With PET-OMAD-S (machine-learned potential), we obtain for MgTl2P2 [P63/mmc] (remark: without LO-TO splitting) a highest phonon wavenumber at q = 0 (without LO–TO splitting) of 224 cm⁻¹. Calculations on TaPt5 [P-62m] with AM05 yield a density of electronic states g(E) within roughly 0.2 eV on either side of the Fermi level of 0.712 states/eV per atom. Calculations on YbRh3B2 [P6/mmm] with r²SCAN yield a cell parameter a of 5.518 Å, a lattice parameter c of 2.904 Å, a density ρ of 10.92 g/cm^3 and an average distance from each atom to its closest neighbor of 2.280 Å. Calculations on Sr2CN2H2 [P-3m1] with GGA-PBEsol yield a formation energy per atom of -0.74 eV per atom.